First-principles data

ruthenium atom replacing nickel at the Σ3 [11̄0](112) symmetric tilt grain boundary in NiAl of CsCl type, areal solute density 1/0.80 nm⁻² | PBEsol (remark: not checked against measurements) | free-surface minus interface segregation energy per solute atom (Rice-Wang, negative = embrittling), with the solute at its as-cleaved surface site: 0.65 eV
amorphous InGaZnO4 of low density (4.75 g/cm³), Ga atom (bonded to 4 O; 3.56 Å from the defect) at interstitial H (charge +1; as a hydroxyl; nearest metals In at 2.6 Å, In at 2.6 Å, In at 3.0 Å, Ga at 3.0 Å and Zn at 3.3 Å) | r²SCAN (remark: not checked against measurements; a learned potential made the glass; without the cell's charged background, about 0.2 eV higher per unit of positive charge; with the core hole its sign may differ) | initial-state contribution to the Ga 1s binding energy shift from the average over Ga atoms in the defect-free film: -0.10 eV | initial-state Ga 1s core-level binding energy shift relative to the same atom in the defect-free structure: 0.18 eV
tungstenite (tungsten(IV) sulfide) [P6₃/mmc], C-for-S substitution, 2H polytype, at the measured lattice, charge 0, C3v symmetry, local vibrational mode: the highest of 2, 2-fold degenerate | RPBE | harmonic vibrational wavenumber: 650 cm-1
SiBCN glass (H atomic fraction 8%, model stoichiometry Si₂₈B₂₄N₅₄C₈H₁₀), one Kr atom, at one cell's bottleneck, in a ring of 5 Si, 4 B, 1 C and 8 N atoms, centred 1.68 Å from the nearest atom of the undisturbed glass, closest contact Kr to H 1.94 Å, at the transition state | r2SCAN+rVV10 (remark: the glass is a bond-switching model) | harmonic wavenumber ν̃ of the highest-frequency guest mode in a rigid glass matrix: 190 cm-1 | 2nd highest harmonic eigenfrequency of the guest with the glass immobilised: 90 cm-1
AlCpI2 adsorbed on Al/Co-terminated CoAl(110) | r2SCAN+rVV10//rev-vdW-DF2 (remark: the same calculation in rev-vdW-DF2 missed its lab check; a bond is so stretched that an adsorbate may be little more than its pieces; close to its periodic image, so may depend on the cell's size; the slab's lower magnetic state isn't used) | surface binding energy of the adsorbate, Eb (negative if bound): -4.72 eV | formation energy ΔEf with respect to solid aluminum and gaseous CH₄, HI and H₂: -0.28 eV
GaN (gallium mononitride), H interstitial, in the q = +1 charge state | PBEsol | d(H–N) to the closest N atom: 1.02 Å | d(H–Ga) to the closest Ga atom: 1.90 Å | distance from H to each of its 2nd to 4th closest Ga neighbours: 2.40 Å
gaseous GaCl(NMe2), name: chloro(dimethylamido)gallium | ωB97X-D3(BJ) | Ga–Cl separation: 2.171 Å | Ga–N separation: 1.824 Å | chlorine–gallium–nitrogen angle: 116 °
bare Ru(0001), reaction [C3H8N]* + Hf(NMe2)4 → NMe2* + [C3H8N]Hf(NMe2)3* (Hf(NMe2)4 = tetrakis(dimethylamido)hafnium) at a full inhibitor layer of trimethylamine (bound by NMe3 → C3H8N* + ½ H2; 3.2 per nm²), less one molecule per cell,, 1.57 nm² cell | optB88-vdW//r2SCAN+rVV10 (remark: not checked against measurements) | reaction energy before product desorption, relative to the separated reactants: -0.43 eV
NbAs [I41md], free-standing 1.77 nm thick (001) film, 12 atomic layers, unlike faces with the top one Nb-terminated, with 8.3 H atoms/nm² adsorbed in an ordered layer on the top face, 300 K, current along the more conductive in-plane <100> axis | r²SCAN (remark: not checked against measurements; magnetic here, unlike the bulk, perhaps spuriously; functionals differ widely on its moments) | conductance per unit width in the ballistic limit: 5.82 G₀/nm | ballistic conductance normalised to cross-sectional area: 0.255 ×10¹⁵ S/m² | ballistic conductance per unit area relative to bulk: 5.06 | electrical conductivity normalized to the bulk value for the same constant relaxation time: 4.10 | percentage of ballistic conductance carried by majority-spin electrons: 45 % | fraction of the adsorbate-free film's ballistic conductance along the same lattice direction: 1.14
dissociation of adsorbed Al(CH₃)F into adsorbed Al(CH₃) and F on Mo(321) | RPBE//rev-vdW-DF2 (remark: this method puts whole depositions too far uphill) | reaction energy E_rxn, non-interacting separate adsorbates: -0.26 eV
the reaction CHC* → C2* + H* on Si-terminated Mo3Si(110) | r2SCAN+rVV10//rev-vdW-DF2 (remark: not checked against measurements) | reaction energy E_rxn, non-interacting separate adsorbates: 0.48 eV
amorphous Ga-Zn mixed oxide with a molar Ga-to-Zn ratio of 2:1, O atom (bonded to 2 Ga and 1 Zn; 2.78 Å from the defect) at an O vacancy (charge 0; the missing O was bonded to 2 Ga and 1 Zn; nearest metals Ga at 1.5 Å, Ga at 1.7 Å, Zn at 2.2 Å, Ga at 3.2 Å and Ga at 3.3 Å) | LAK on r2SCAN geometries (remark: such values missed their lab check; a learned potential made the glass) | ¹⁷O C_Q: 3.70 MHz
AlPd₂ [Pnma], relaxed using the r2SCAN functional, b the shortest axis and c the longest | PBEsol + Boltzmann transport with a constant mean free path (remark: not checked against measurements) | transverse orbital magnetoresistance Δρ/ρ at Bλ = 100 T nm (averaged over three axes): 1.6 % | transverse orbital magnetoresistance Δρ/ρ at Bλ = 1000 T nm (averaged over three axes): 40 % | longitudinal orbital magnetoresistance Δρ/ρ at Bℓ = 100 T nm, averaged over three axes: 1.1 % | longitudinal orbital magnetoresistance Δρ/ρ at Bℓ = 1000 T nm, averaged over three axes: 24 %
splitting of SiH₃OCH(CH₃)₂* into CH₃CH(CH₃)O* and SiH₃* on the C54-TiSi₂(111) surface with silicon as the outermost layer | rev-vdW-DF2 (remark: this method missed its lab check; a lower path, on which other bonds change too, may exist; the barrier may be too low, as DFT didn't follow the whole path; DFT didn't follow the whole path) | intrinsic activation energy of the surface step, from the adsorbed reactant: 0.63 eV | energy of the activated complex relative to the reactant in the gas phase: -0.08 eV
BuSH adsorbed on 4H-SiC(0001), with one OH on each top Si atom, adsorbed as the whole molecule, 1.02 per square nanometre | r2SCAN+rVV10 (remark: an idealized termination) | length of the shortest S-H···O H-bond, measured from the adsorbate H atom to the acceptor: 2.25 Å
zinc-blende GeSi, Mn interstitial, alloy with ordered site occupancies, energetically preferred defect structure taken separately for each charge | HSE06 (remark: not checked against measurements) | Fermi level above EV at which the stable charge state changes between +2 and +1, for a hydrostatic volume change of -1.5%: 0.343 eV | Fermi level above EV at which the stable charge state changes between +2 and +1, for a hydrostatic volume change of +1.5%: 0.410 eV | ε(+2/+1) − E_VBM at -2% (001) biaxial strain, lowest-energy orientation: 0.195 eV | ε(+2/+1) − E_VBM at +2% (001) biaxial strain, lowest-energy orientation: 0.232 eV | (+2/+1) charge transition level above the VBM at -1% strain under uniaxial stress along [110], most favorable defect orientation: 0.283 eV | (+2/+1) charge transition level above the VBM at +1% strain under uniaxial stress along [110], most favorable defect orientation: 0.342 eV